| crystal | system | theory | remark | result |
|---|---|---|---|---|
| HfO2(-111) (monoclinic, fluorinated, F coverage 18.3 nm⁻²) | S atom (in F3S, which has no bond to the surface; bonded to 3 F) of reacted SF4 (split into F3S (with no bond to the surface) and F (on Hf)), surface coverage 0.76 nm⁻² | r²SCAN+rVV10 | the surface is metastable, as it has a lower form; other products may be lower | shortest S–F bond length 1.53 Å; longest S–F bond length 1.55 Å; height above the topmost non-hydrogen atom of the adsorbate-free surface 1.2 Å |
| uncovered (100) face of Si0.5Ge0.5, reconstructed into asymmetric dimers with primitive (2×2) periodicity | S atom (in F3S; bonded to 3 F, and to Ge of the surface) of reacted SF6 (split into F3S (on Ge), F (on Ge) and 2 × F (on Si)), surface coverage 0.82 nm⁻² | r²SCAN+rVV10 | one random arrangement of the alloy; other products may be lower | shortest S–F bond length 1.60 Å; longest S–F bond length 1.75 Å; S(adsorbate)-Ge(surface) bond distance 2.34 Å; height above the topmost non-hydrogen atom of the adsorbate-free surface 1.5 Å |